Computed values

Task: estimate the result of a mean-field microkinetic model on rev-vdW-DF2 (worse than guessing on published processes) for thermal ALD of PtSi on Si-terminated PtSi(011) (axes b < a < c) from Pt(CH3)2(cod), then Si2Cl6, then H2 (doses: 10 Pa for 2 s then 100 Pa for 10 s then 100 Pa for 10 s, with 5 s purges, cod: 1,5-cyclooctadiene) (remark: this model missed its lab check; growth from the precursor alone may be false; the model has no sink for the precursor's carbon, so any that stays limits growth; some by-products' volatility is assumed; no growth of PtSi; that may be false, as this functional puts deposition too far uphill).
Answer: net GPC (Pt, 200 °C) 0.00 atoms/nm² and net GPC (Si, 200 °C) 0.00 atoms/nm²